Calculated properties

dhcp FeH by HSE06 => net moment 1.40 μB per atom [experiment: FeH (ε' (double hcp), P63/mmc): saturation moment per atom = 1.1 μB (0 K, approximate, x about 1)]
AuNi7PdAgSr2 (P-6m2, No. 187) by WC => net moment 0.27 μB per atom
Rh2NdP2 (P4/nmm, No. 129) by PBEsol => net moment 0.65 μB per atom
Ni5Pd(10-10) (P-62m, No. 189), film 11.3 angstroms in thickness by HSE06 => net moment 0.79 μB per atom
MoO2 (Fm-3m), (111) surface, 8.5 Å film by r2SCAN+D3(BJ)-ATM => net moment 0.67 μB per atom
Co8W (I4/mmm, No. 139) by HSEsol => net moment 1.42 μB per atom
MnV2Br6 (C2/m, No. 12), isolated sheet, thickness 1 layer by HSE06 (remark: not the ground state) => net moment 1.22 μB per atom
NiFe (I41/amd), (001) surface, 12.4 Å film by HSE12s => net moment 2.08 μB per atom
CoKCl3, slab cut parallel to the (10-10) plane, ~12 Å thick, indexed on the ordered crystal's axes by r²SCAN => net moment 0.60 μB per atom
MoGaO3 (C2/c), (110) surface, 13.4 Å film by HISS (remark: not the ground state) => net moment 0.40 μB per atom
MnAu8Cu2 (C2/m) by AM05 => net moment 0.38 μB per atom
Co2AgCu (I4/mmm), (100) surface, 8.9 Å film by PBEsol => net moment 0.91 μB per atom
RhWTi2, slab cut parallel to the (110) plane, t ≈ 9 Å, outermost Ti atoms replaced with Cr by HSE06 => net moment 0.58 μB per atom
CoMnVSi(110) (F-43m, No. 216), film 5.9 angstroms in thickness by optPBE-vdW => net moment 0.06 μB per atom
Cu5Pt4Co(001) (P-1, No. 2), film 11.3 angstroms in thickness by r2SCAN+rVV10 => net moment 0.29 μB per atom
MoCuO4-III(001) (P-1, No. 2), film 17.4 angstroms in thickness by PBEsol (remark: not the ground state; doubtful: two programs disagree under PBEsol) => net moment 0.14 μB per atom